First-principles data

HISS gives the (010) orthorhombic La₂SnO₅ surface (Pbam) (9.7 Å slab) an electron affinity of 1.34 eV.
DFT-HSE06 gives the (100) tetragonal ordered GaP₀.₂As₀.₄Sb₀.₄ surface (I4̄m2) (8.2 Å slab) an electron affinity of 3.87 eV.
DFT-r2SCAN predicts that the (101̄1) rhombohedral Li₄BaBi₂ surface (R3̄m) (12.4 Å slab) has an electron affinity of 2.09 eV.
DFT-r2SCAN gives the (001) monoclinic Sr₂SnS₃ surface (C2/c) (4.0 Å slab) an electron affinity of 2.81 eV.
DFT (LDA) predicts that the (010) monoclinic Ga₂SSe₂ surface (Cm) (9.4 Å slab) has an electron affinity of 3.90 eV.
DFT-HSE06 predicts that the (001) orthorhombic ordered Mg₀.₅Zn₀.₅S surface (Pnma) (13.7 Å slab) has an electron affinity of 3.06 eV.
HISS+SOC gives the (010) monoclinic ordered In₀.₄Ga₀.₆P₀.₄Sb₀.₆ surface (Cm) (4.2 Å slab) an electron affinity of 3.50 eV.
HISS predicts that the (100) orthorhombic SrS₃ surface (Aea2) (13.5 Å slab) has an electron affinity of 2.72 eV.
DFT-HSE06 predicts that the (010) monoclinic Sr₅N₂S₂ surface (C2/m) (7.3 Å slab) has an electron affinity of 1.98 eV.
DFT (LDA) gives the (110) orthorhombic Cs₂Rh₂NiS₄ surface (Fmmm) (10.1 Å slab) an electron affinity of 3.59 eV.
DFT-PBEsol predicts that a neutral Se vacancy (site 2 of 3) in a sheet of WMoSSe3 (36-atom cell) (remark: doubtful) has an electron affinity of 4.46 eV.
optPBE-vdW gives the (112̄0) trigonal ordered In₀.₇₅Al₀.₂₅As surface (P3m1) (4.2 Å slab) an electron affinity of 3.72 eV.
DFT-r2SCAN predicts that a sheet of trigonal CoCl₃ (P3̄1m) (3 layers thick) has an electron affinity of 5.44 eV.
HSE12s gives the (110) orthorhombic Ca₂ZnO₃ surface (Cmc2₁) (11.2 Å slab) (remark: doubtful: the cells may differ in a second way, such as a distortion that only some of them made, so their differences needn't come from the stated change) an electron affinity of 1.33 eV.
DFT-HSE06 gives the (110) surface of In2SeS (Pmn21) (7.6 Å film) an electron affinity of 4.57 eV.
DFT (LDA) predicts that a neutral Sn-site vacancy in a sheet of LiSnBr₃ (20 atoms per supercell) (remark: doubtful) has an electron affinity of 5.49 eV.